Computed values

Crystal  Case  Functional  Remark  Result
wurtzite AlN with 4.17% B and 4.17% Gd on the cation sublattice  stress-free, one quasi-random Al44B2Gd2N48 cell, single domain  DFT-PBEsol  the same calculation in r2SCAN+rVV10 missed its lab check  piezoelectric constant d33 6.5 pm/V; piezoelectric constant d31 -2.7 pm/V; piezoelectric constant d15 -3.5 pm/V; piezoelectric constant d33,f of a clamped film (along c) 4.66 pm/V
wurtzite AlN with 8.33% Ca and 8.33% Ge on the cation sublattice  stress-free, one quasi-random Al40Ca4Ge4N48 cell, single domain  DFT-r2SCAN  the same calculation in r2SCAN+rVV10 missed its lab check  piezoelectric constant d33 5.7 pm/V; piezoelectric constant d31 -2.4 pm/V; piezoelectric constant d15 -3.4 pm/V; piezoelectric constant d33,f of a clamped film (along c) 4.18 pm/V
polar orthorhombic (Pca21) Hf0.5Zr0.5O2 with S on 6.25% of the anion sites  stress-free, one quasi-random Hf16Zr16O60S4 cell, single domain, axis 1 the long one and 3 along the polarization as counted from fluorite  DFT-r2SCAN  not checked against measurements  piezoelectric constant d33 -3.3 pm/V; piezoelectric constant d31 -1.7 pm/V; piezoelectric constant d32 -2.6 pm/V; piezoelectric constant d15 -1.5 pm/V; piezoelectric constant d24 13.7 pm/V; piezoelectric constant d33,f of a clamped film (along c) -4.89 pm/V
wurtzite GaN with 8.33% Ca and 8.33% Hf on the cation sublattice  stress-free, one quasi-random Ga40Ca4Hf4N48 cell, single domain  DFT-r2SCAN  the same calculation in r2SCAN+rVV10 missed its lab check  piezoelectric constant d33 5.2 pm/V; piezoelectric constant d31 -2.3 pm/V; piezoelectric constant d15 -3.7 pm/V; piezoelectric constant d33,f of a clamped film (along c) 3.56 pm/V
polar orthorhombic (Pca21) ZrO2 with Y on 12.5% of the cation sites and compensating vacancies on 3.12% of the O sites  stress-free, one quasi-random Zr28Y4O62 cell, single domain, axis 1 the long one and 3 along the polarization as counted from fluorite  DFT (LDA)  not checked against measurements; a more distorted form of the stress-free polar phase is lower  piezoelectric constant d33 -3.4 pm/V; piezoelectric constant d31 8.1 pm/V; piezoelectric constant d32 -5.1 pm/V; piezoelectric constant d15 2.6 pm/V; piezoelectric constant d24 13.8 pm/V; piezoelectric constant d33,f of a clamped film (along c) -2.46 pm/V
polar orthorhombic (Pca21) HfO2 with Sn on 3.12% of the cation sites and uncompensated vacancies on 1.56% of the O sites  stress-free, one quasi-random Hf31SnO63 cell, single domain, axis 1 the long one and 3 along the polarization as counted from fluorite  DFT (LDA)  not checked against measurements  piezoelectric constant d33 -2.3 pm/V; piezoelectric constant d31 -1.7 pm/V; piezoelectric constant d32 -2.3 pm/V; piezoelectric constant d15 -2.0 pm/V; piezoelectric constant d24 7.7 pm/V; piezoelectric constant d33,f of a clamped film (along c) -3.59 pm/V
wurtzite AlN with 4.17% Zn and 2.08% Ta on the cation sublattice  stress-free, one quasi-random Al45Zn2TaN48 cell, single domain  DFT-PBEsol  the same calculation in r2SCAN+rVV10 missed its lab check  piezoelectric constant d33 6.7 pm/V; piezoelectric constant d31 -2.7 pm/V; piezoelectric constant d15 -3.2 pm/V; piezoelectric constant d33,f of a clamped film (along c) 4.88 pm/V
Gd/Nb co-substituted Pca2₁ Hf0.5Zr0.5O2 (Gd on 12.5% of cation sites, Nb on 12.5% of cation sites)  stress-free, one quasi-random Hf12Zr12Gd4Nb4O64 cell, single domain, axis 1 the long one and 3 along the polarization as counted from fluorite  DFT-HSE06  not checked against measurements; uncertain, as one strain is very soft  piezoelectric constant d33 -4.3 pm/V; piezoelectric constant d31 -19.1 pm/V; piezoelectric constant d32 -2.8 pm/V; piezoelectric constant d15 -9.8 pm/V; piezoelectric constant d24 8.7 pm/V
charge-compensated Y/Ga co-doped polar orthorhombic ZrO2 (Pca2_1) with Y on 3.12% and Ga on 3.12% of cation sites and vacancies on 1.56% of O sites  stress-free, one quasi-random Zr30YGaO63 cell, single domain, axis 1 the long one and 3 along the polarization as counted from fluorite  DFT-HSE06  not checked against measurements  piezoelectric constant d33 -1.0 pm/V; piezoelectric constant d31 -3.5 pm/V; piezoelectric constant d32 -2.4 pm/V; piezoelectric constant d15 -2.8 pm/V; piezoelectric constant d24 9.3 pm/V; piezoelectric constant d33,f of a clamped film (along c) -2.69 pm/V
Pca2₁ HfO2 with 75% Zr on the cation sites  stress-free, one quasi-random Zr24Hf8O64 cell, single domain, axis 1 the long one and 3 along the polarization as counted from fluorite  DFT-r2SCAN  not checked against measurements  piezoelectric constant d33 -1.8 pm/V; piezoelectric constant d31 -3.7 pm/V; piezoelectric constant d32 -2.6 pm/V; piezoelectric constant d15 -3.5 pm/V; piezoelectric constant d24 8.0 pm/V; piezoelectric constant d33,f of a clamped film (along c) -3.68 pm/V
Sc/Ta co-substituted Pca2₁ ZrO2 (Sc on 3.12% of cation sites, Ta on 3.12% of cation sites)  stress-free, one quasi-random Zr30ScTaO64 cell, single domain, axis 1 the long one and 3 along the polarization as counted from fluorite  DFT-HSE06  not checked against measurements  piezoelectric constant d33 -1.6 pm/V; piezoelectric constant d31 -4.8 pm/V; piezoelectric constant d32 -2.4 pm/V; piezoelectric constant d15 -4.3 pm/V; piezoelectric constant d24 7.2 pm/V; piezoelectric constant d33,f of a clamped film (along c) -3.60 pm/V
wurtzite Ga0.75Sc0.25N doped with 12.5% B on the cation sites  stress-free, one quasi-random Ga30Sc12B6N48 cell, single domain  DFT (LDA)  the same calculation in r2SCAN+rVV10 missed its lab check  piezoelectric constant d33 14.5 pm/V; piezoelectric constant d31 -5.5 pm/V; piezoelectric constant d15 -2.4 pm/V; piezoelectric constant d33,f of a clamped film (along c) 8.97 pm/V
polar orthorhombic (Pca21) HfO2 with Al on 6.25% of the cation sites, compensating vacancies on 1.56% of the O sites and uncompensated vacancies on 1.56% of the O sites  stress-free, one quasi-random Hf30Al2O62 cell, single domain, axis 1 the long one and 3 along the polarization as counted from fluorite  DFT-HSE06  not checked against measurements  piezoelectric constant d33 -1.9 pm/V; piezoelectric constant d31 -5.6 pm/V; piezoelectric constant d32 -1.0 pm/V; piezoelectric constant d15 -7.5 pm/V; piezoelectric constant d24 8.7 pm/V; piezoelectric constant d33,f of a clamped film (along c) -3.44 pm/V
polar orthorhombic (Pca21) ZrO2 with Gd on 6.25% of the cation sites, Ce on 3.12% of the cation sites and compensating vacancies on 1.56% of the O sites  stress-free, one quasi-random Zr29Gd2CeO63 cell, single domain, axis 1 the long one and 3 along the polarization as counted from fluorite  DFT-r2SCAN  not checked against measurements  piezoelectric constant d33 -1.8 pm/V; piezoelectric constant d31 -2.5 pm/V; piezoelectric constant d32 -3.3 pm/V; piezoelectric constant d15 -2.6 pm/V; piezoelectric constant d24 9.7 pm/V; piezoelectric constant d33,f of a clamped film (along c) -3.62 pm/V
wurtzite ZnO doped with 50% Cd on the cation sites  stress-free, one quasi-random Zn24Cd24O48 cell, single domain  DFT-HSE06  the same calculation in r2SCAN+rVV10 missed its lab check  piezoelectric constant d33 19.1 pm/V; piezoelectric constant d31 -8.6 pm/V; piezoelectric constant d15 -14.5 pm/V; piezoelectric constant d33,f of a clamped film (along c) 8.57 pm/V
polar orthorhombic (Pca21) ZrO2 with Zn on 9.38% of the cation sites and compensating vacancies on 4.69% of the O sites  stress-free, one quasi-random Zr29Zn3O61 cell, single domain, axis 1 the long one and 3 along the polarization as counted from fluorite  DFT-r2SCAN  not checked against measurements  piezoelectric constant d33 -0.8 pm/V; piezoelectric constant d31 -1.6 pm/V; piezoelectric constant d32 -2.9 pm/V; piezoelectric constant d15 -2.8 pm/V; piezoelectric constant d24 9.4 pm/V; piezoelectric constant d33,f of a clamped film (along c) -2.42 pm/V
polar orthorhombic (Pca21) Hf0.5Zr0.5O2 with Eu on 6.25% of the cation sites and compensating vacancies on 1.56% of the O sites  stress-free, one quasi-random Hf15Zr15Eu2O63 cell, single domain, axis 1 the long one and 3 along the polarization as counted from fluorite  DFT-PBEsol  not checked against measurements  piezoelectric constant d33 -2.5 pm/V; piezoelectric constant d31 -1.8 pm/V; piezoelectric constant d32 -2.8 pm/V; piezoelectric constant d15 -2.7 pm/V; piezoelectric constant d24 8.6 pm/V; piezoelectric constant d33,f of a clamped film (along c) -4.05 pm/V
charge-compensated La/Ce co-doped polar orthorhombic ZrO2 (Pca2_1) with La on 6.25% and Ce on 3.12% of cation sites and vacancies on 1.56% of O sites  stress-free, one quasi-random Zr29La2CeO63 cell, single domain, axis 1 the long one and 3 along the polarization as counted from fluorite  r2SCAN+rVV10  not checked against measurements  piezoelectric constant d33 -3.3 pm/V; piezoelectric constant d31 -1.2 pm/V; piezoelectric constant d32 -3.4 pm/V; piezoelectric constant d15 -2.7 pm/V; piezoelectric constant d24 9.2 pm/V; piezoelectric constant d33,f of a clamped film (along c) -4.83 pm/V
polar orthorhombic (Pca21) HfO2 with Sc on 12.5% of the cation sites and compensating vacancies on 3.12% of the O sites  stress-free, one quasi-random Hf28Sc4O62 cell, single domain, axis 1 the long one and 3 along the polarization as counted from fluorite  DFT-HSE06  not checked against measurements  piezoelectric constant d33 -1.1 pm/V; piezoelectric constant d31 -2.5 pm/V; piezoelectric constant d32 -1.3 pm/V; piezoelectric constant d15 -1.7 pm/V; piezoelectric constant d24 6.2 pm/V; piezoelectric constant d33,f of a clamped film (along c) -2.15 pm/V
polar orthorhombic (Pca21) HfO2 with Er on 12.5% of the cation sites and compensating vacancies on 3.12% of the O sites  stress-free, one quasi-random Hf28Er4O62 cell, single domain, axis 1 the long one and 3 along the polarization as counted from fluorite  DFT-PBEsol  not checked against measurements  piezoelectric constant d33 -1.0 pm/V; piezoelectric constant d31 3.1 pm/V; piezoelectric constant d32 -3.5 pm/V; piezoelectric constant d15 5.4 pm/V; piezoelectric constant d24 9.5 pm/V; piezoelectric constant d33,f of a clamped film (along c) -1.30 pm/V
wurtzite Al0.67Sc0.33N doped with 8.33% Ga on the cation sites  stress-free, one quasi-random Al28Sc16Ga4N48 cell, single domain  DFT (LDA)  the same calculation in r2SCAN+rVV10 missed its lab check  piezoelectric constant d33 30.0 pm/V; piezoelectric constant d31 -10.7 pm/V; piezoelectric constant d15 -2.7 pm/V; piezoelectric constant d33,f of a clamped film (along c) 14.38 pm/V
w-AlN with 12.5% Hf and 4.17% compensating vacancies on the cation sublattice  stress-free, one quasi-random Al40Hf6N48 cell, single domain  r2SCAN+rVV10  this method missed its lab check  piezoelectric constant d33 12.9 pm/V; piezoelectric constant d31 -4.3 pm/V; piezoelectric constant d15 -2.3 pm/V; piezoelectric constant d33,f of a clamped film (along c) 9.20 pm/V
wurtzite Al0.75Sc0.25N doped with 2.08% In on the cation sites  stress-free, one quasi-random Al35Sc12InN48 cell, single domain  DFT-r2SCAN  the same calculation in r2SCAN+rVV10 missed its lab check  piezoelectric constant d33 13.1 pm/V; piezoelectric constant d31 -4.9 pm/V; piezoelectric constant d15 -2.6 pm/V; piezoelectric constant d33,f of a clamped film (along c) 8.22 pm/V
charge-compensated Y/Ti co-doped polar orthorhombic HfO2 (Pca2_1) with Y on 12.5% and Ti on 6.25% of cation sites and vacancies on 3.12% of O sites  stress-free, one quasi-random Hf26Y4Ti2O62 cell, single domain, axis 1 the long one and 3 along the polarization as counted from fluorite  DFT-PBEsol  not checked against measurements; the polar phase is strongly distorted  piezoelectric constant d33 -1.0 pm/V; piezoelectric constant d31 -0.9 pm/V; piezoelectric constant d32 -0.8 pm/V; piezoelectric constant d15 0.3 pm/V; piezoelectric constant d24 10.2 pm/V; piezoelectric constant d33,f of a clamped film (along c) -1.58 pm/V
polar orthorhombic (Pca21) Hf0.5Zr0.5O2 with Lu on 12.5% of the cation sites and compensating vacancies on 3.12% of the O sites  stress-free, one quasi-random Hf14Zr14Lu4O62 cell, single domain, axis 1 the long one and 3 along the polarization as counted from fluorite  DFT (LDA)  not checked against measurements; functionals disagree widely  piezoelectric constant d33 -1.8 pm/V; piezoelectric constant d33,f of a clamped film (along c) -1.63 pm/V
Y-doped polar orthorhombic (Pca2_1) ZrO2 with Y on 6.25% of cation sites, compensating vacancies on 1.56% and uncompensated vacancies on 3.12% of the O sites  stress-free, one quasi-random Zr30Y2O61 cell, single domain, axis 1 the long one and 3 along the polarization as counted from fluorite  DFT (LDA)  not checked against measurements  piezoelectric constant d33 -4.8 pm/V; piezoelectric constant d31 1.3 pm/V; piezoelectric constant d32 -2.9 pm/V; piezoelectric constant d15 -0.5 pm/V; piezoelectric constant d24 9.7 pm/V; piezoelectric constant d33,f of a clamped film (along c) -5.43 pm/V
Ge/Ti co-substituted Pca2₁ Hf0.5Zr0.5O2 (Ge on 6.25% of cation sites, Ti on 6.25% of cation sites)  stress-free, one quasi-random Hf14Zr14Ge2Ti2O64 cell, single domain, axis 1 the long one and 3 along the polarization as counted from fluorite  DFT (LDA)  not checked against measurements; uncertain, as one strain is very soft; functionals disagree widely  piezoelectric constant d33 -3.4 pm/V
wurtzite Al0.67Sc0.33N with Ti on 8.33% of the cation sites and C on 8.33% of the anion sites  stress-free, one quasi-random Al28Sc16Ti4C4N44 cell, single domain  DFT-r2SCAN  the same calculation in r2SCAN+rVV10 missed its lab check  piezoelectric constant d33 28.9 pm/V; piezoelectric constant d31 -10.0 pm/V; piezoelectric constant d15 -1.6 pm/V; piezoelectric constant d33,f of a clamped film (along c) 14.80 pm/V
phosphorus-substituted Al0.67Sc0.33N in the wurtzite structure at an anion-site concentration of 8.33%  stress-free, one quasi-random Al32Sc16P4N44 cell, single domain  DFT (LDA)  the same calculation in r2SCAN+rVV10 missed its lab check  piezoelectric constant d33 15.4 pm/V; piezoelectric constant d31 -5.7 pm/V; piezoelectric constant d15 -2.9 pm/V; piezoelectric constant d33,f of a clamped film (along c) 9.30 pm/V
wurtzite AlN with 8.33% Sr and 8.33% Ge on the cation sublattice  stress-free, one quasi-random Al40Sr4Ge4N48 cell, single domain  DFT-r2SCAN  the same calculation in r2SCAN+rVV10 missed its lab check  piezoelectric constant d33 5.2 pm/V; piezoelectric constant d31 -2.1 pm/V; piezoelectric constant d15 -3.9 pm/V; piezoelectric constant d33,f of a clamped film (along c) 3.87 pm/V
Sc/Nb co-substituted Pca2₁ ZrO2 (Sc on 6.25% of cation sites, Nb on 6.25% of cation sites)  stress-free, one quasi-random Zr28Sc2Nb2O64 cell, single domain, axis 1 the long one and 3 along the polarization as counted from fluorite  DFT-r2SCAN  not checked against measurements  piezoelectric constant d33 -1.8 pm/V; piezoelectric constant d31 -5.1 pm/V; piezoelectric constant d32 -3.0 pm/V; piezoelectric constant d15 -4.5 pm/V; piezoelectric constant d24 9.1 pm/V; piezoelectric constant d33,f of a clamped film (along c) -4.06 pm/V
polar orthorhombic (Pca21) ZrO2 with La on 12.5% of the cation sites and compensating vacancies on 3.12% of the O sites  stress-free, one quasi-random Zr28La4O62 cell, single domain, axis 1 the long one and 3 along the polarization as counted from fluorite  r2SCAN+rVV10  not checked against measurements; the polar phase is strongly distorted; functionals disagree widely  piezoelectric constant d33 -0.8 pm/V; piezoelectric constant d33,f of a clamped film (along c) -1.38 pm/V